| compound | space group | system | experimental value | functional | remark | result |
|---|---|---|---|---|---|---|
| trigonal SnSiGe2 | P3m1, trigonal | under uniaxial strain of +2.4% in the [11-20] direction, other dimensions fixed | - | r²SCAN | - | lowest optical phonon frequency at Γ (imaginary shown as negative) 44.54 cm⁻¹ |
| hexagonal InTe | P63/mmc, hexagonal | uniaxial [11-20] strain of +1.5% | - | LDA | - | lowest optical phonon frequency at Γ (imaginary shown as negative) 18.42 cm⁻¹ |
| NbW2ReS8 | Pmm2 | - | - | GFN1-xTB (tight binding) | doubtful: it relaxed to a cell whose proportions differ from the given one's by over 8% | lowest optical phonon frequency at Γ (imaginary shown as negative) 10.90 cm⁻¹ |
| rock-salt TiN | Fm-3m | +2% uniaxial strain along [001], other dimensions held | - | GFN1-xTB (tight binding) | - | lowest optical phonon frequency at Γ (imaginary shown as negative) 241.1 cm⁻¹ |
| MgZnTe2 | R3m | - | - | SevenNet-l3i5 (machine-learned potential) | - | lowest optical phonon frequency at Γ (imaginary shown as negative) 39.27 cm⁻¹ |
| monoclinic Pt2GeSi | P21/m, monoclinic | - | - | GGA-PBE | - | lowest optical phonon frequency at Γ (imaginary shown as negative) 29.25 cm⁻¹ |
| rutile SnO2 | P42/mnm, tetragonal | (001) plane strained biaxially by +0.5% | - | LDA | - | lowest optical phonon frequency at Γ (imaginary shown as negative) 63.59 cm⁻¹ |
| HfWO4 | Cmmm | - | - | SevenNet-l3i5 (machine-learned potential) | doubtful: it relaxed to a cell whose proportions differ from the given one's by over 8% | lowest optical phonon frequency at Γ (imaginary shown as negative) 79.06 cm⁻¹ |
| monoclinic PdNi3Ge2Si2 | Pm, monoclinic | - | - | MACE-MPA-0 (machine-learned potential) | - | lowest optical phonon frequency at Γ (imaginary shown as negative) 103.5 cm⁻¹ |
| In2PSb | R3m | at 8 GPa | - | PET-MAD-S 1.6 (machine-learned potential) | - | lowest optical phonon frequency at Γ (imaginary shown as negative) 29.65 cm⁻¹ |
| trigonal TiO2 | P3221, trigonal | under biaxial strain of +1.6% in the (0001) plane, other dimensions fixed | - | GFN1-xTB (tight binding) | - | lowest optical phonon frequency at Γ (imaginary shown as negative) 69.76 cm⁻¹ |
| trigonal Si2GeSn | P3m1, trigonal | - | - | PET-OMAD-S (machine-learned potential) | - | lowest optical phonon frequency at Γ (imaginary shown as negative) 58.28 cm⁻¹ |
| LiAsF6 | R-3 | +1.12% shear strain between [11-20] and [1-100] | - | GGA-PBEsol | - | lowest optical phonon frequency at Γ (imaginary shown as negative) 82.14 cm⁻¹; mean high-frequency relative permittivity 2.059; n∞ (orientational average) 1.435 |
| trigonal Cd2SeTe | P3m1, trigonal | - | - | GGA-PBE | - | lowest optical phonon frequency at Γ (imaginary shown as negative) 30.26 cm⁻¹ |
| monoclinic Ir2PdNiGe4 | Pm, monoclinic | - | - | PET-OMat-S (machine-learned potential) | - | lowest optical phonon frequency at Γ (imaginary shown as negative) 77.42 cm⁻¹ |
| trigonal HfZrTi4N6 | P3m1, trigonal | - | - | PET-OMat-S (machine-learned potential) | - | lowest optical phonon frequency at Γ (imaginary shown as negative) 83.63 cm⁻¹ |
| YRu2Si2 | I4/mmm | at 8 GPa | - | GGA-PBEsol | - | lowest optical phonon frequency at Γ (imaginary shown as negative) 156.9 cm⁻¹ |
| trigonal BaMg2P2 | P-3m1, trigonal | (10-10) plane strained biaxially by +2.4% | - | GGA-PBE | - | lowest optical phonon frequency at Γ (imaginary shown as negative) 86.54 cm⁻¹ |
| Si4GeC3 | P-43m | - | - | LDA | - | lowest optical phonon frequency at Γ (imaginary shown as negative) 202.5 cm⁻¹ |
| orthorhombic SiGe | Pmma, orthorhombic | - | - | LDA | - | lowest optical phonon frequency at Γ (imaginary shown as negative) 94.20 cm⁻¹ |
| Ti3W3Al2C4 | P3m1 | - | - | PET-OMat-S (machine-learned potential) | - | lowest optical phonon frequency at Γ (imaginary shown as negative) 54.84 cm⁻¹ |
| monoclinic Sr3Pb3Nb4S16 | C2/m, monoclinic | - | - | PET-OMAD-S (machine-learned potential) | - | lowest optical phonon frequency at Γ (imaginary shown as negative) -48.61 cm⁻¹ |
| cubic Sn3Si5 | P-43m, cubic | uniaxial [111] strain of +2.4% | - | r²SCAN | - | lowest optical phonon frequency at Γ (imaginary shown as negative) 75.91 cm⁻¹ |
| cubic HfSiO4 | F-43m, cubic | (001) plane strained biaxially by -2.25% | unstrained HfSiO4 (phase not stated): electronic permittivity 3.8 | GGA-PBE | - | lowest optical phonon frequency at Γ (imaginary shown as negative) -53.48 cm⁻¹; mean high-frequency relative permittivity 2.235; n∞ (orientational average) 1.495; Δn (ne − no) 0.027 |